Calculated properties

Calculations on NbW₇ in P4/mmm with DFT-r2SCAN yield a permittivity at 633 nm (ε1) of -0.38. Calculations on Te₂V in C2/m with r2SCAN + spin-orbit coupling yield an orbital moments (spins along b, V) of -0.003 μB and an orbital moments (spins along [2 0 −3], V) of -0.016 μB. Calculations on the 197Au Mössbauer spectrum of LaYAuSi3 in Fmmm with DFT-r2SCAN yield a quadrupole splitting (Au) of 1.04 mm/s, a field gradient Vzz (Au) of 9.71 ×10²¹ V/m² and a field gradient's asymmetry (Au) of 0.25. Calculations on Ga on Ge's site in Al4GeO8 in C2/m (in the growth that favours it most) with r2SCAN with HSE06 band edges (remark: further charges may be stable) yield a formation energy with Fermi level in mid gap of 0.18 eV. With DFT-r2SCAN, we obtain for CoPt₂ in I4₁/amd a field gradient's asymmetry (Co) of 0.11. Calculations on a W-on-Nb substitution (WNb) in tetragonal NbO₄Y (at the defect's most favorable μ limit) with r2SCAN with HSE06 band edges yield a formation energy with Fermi level at valence band top (charge +1) of -3.65 eV, a formation energy with Fermi level at valence band top (charge 0) of 0.54 eV and a formation energy with Fermi level at valence band top (charge -1) of 5.60 eV. With r2SCAN + spin-orbit coupling, we obtain for Al₂AuCr in P4/mmm an orbital moments (spins along c, Cr) of -0.001 μB and an orbital moments (spins along a, Cr) of 0.004 μB. With DFT-r2SCAN, we obtain for Pt₄Si₄Y₃ in Immm a field gradient Vzz (Pt) of -16.4 ×10²¹ V/m² and a field gradient's asymmetry (Pt) of 0.07. Calculations on Cu₅PtZn₄ in C2/m with DFT-r2SCAN yield a field gradient Vzz (Pt) of -9.36 ×10²¹ V/m² and a field gradient's asymmetry (Pt) of 0.43. With r2SCAN with HSE06 band edges, we obtain for Ti vacancy in LiNbO3-type ZnTiO3 in R3c a unpaired electrons (charge +4) of 2 and a unpaired electrons (charge 0) of 0.00. Calculations on a Ba self-interstitial (Baᵢ) in BaLa₂O₄ in Pnma (at the defect's most favorable μ limit) with r2SCAN with HSE06 band edges yield a formation energy with Fermi level at valence band top (charge +2) of -2.72 eV. With r2SCAN+rVV10, we obtain for Br₆IrKNa in P312 a field gradient Vzz (Ir) of 17.5 ×10²¹ V/m², a field gradient's asymmetry (Ir) of 0.00, a quadrupole coupling size (Ir) of 346 MHz and a highest NQR line (Ir) of 173 MHz. With r2SCAN+rVV10, we obtain for CaIrSiSr in R3m a field gradient Vzz (Ir) of 18.4 ×10²¹ V/m², a field gradient's asymmetry (Ir) of 0.00, a quadrupole coupling size (Ir) of 363 MHz and a highest NQR line (Ir) of 181 MHz. With r2SCAN+U, we obtain for EuI₃In in Cmcm a Curie Weiss temperature of 0.97 K. Calculations on α-BaCu₂S₂ with GW (G0W0@r2SCAN) yield a calculated band gap of 2.16 eV. In experiments on it, the band gap is 2.3 eV (α). With r2SCAN+rVV10 with HSE06 band edges, we obtain for a Pt self-interstitial (Ptᵢ) in PtSe₄Te in C2/m (at the defect's most favorable μ limit) (remark: further charges may be stable) a formation energy with Fermi level at valence band top (charge +2) of 1.25 eV, a formation energy with Fermi level at valence band top (charge +1) of 1.66 eV and a formation energy with Fermi level at valence band top (charge 0) of 2.08 eV.